DFT-PBEsol run on HfZrSi2O8 in I-4m2, -1.6% uniaxial strain along [100] finished: hole eff. mass (directional harmonic avg.) = 2.198 m0, strain energy per atom = 3.565 meV per atom, uniaxial stress (tension positive) = -6.334 GPa
DFT (r2SCAN) run on Al3As2Sb in P3m1, -0.5% biaxial strain in the (0001) plane finished: hole eff. mass (directional harmonic avg.) = 0.300 m0, strain energy per atom = 0.612 meV per atom, average in-plane normal stress (+ tensile, − compressive) = -0.777 GPa
DFT-PBEsol run on PbCd2S3 in Imm2, No. 44 (remark: doubtful) finished: hole eff. mass (directional harmonic avg.) = 1.220 m0
DFT-PBE run on T2-MgAl2C2 in P-3m1, No. 164, (0001) biaxial strain, ε = +1.2% finished: hole eff. mass (directional harmonic avg.) = 0.620 m0, strain energy per atom = 4.088 meV per atom, average in-plane normal stress (+ tensile, − compressive) = 4.458 GPa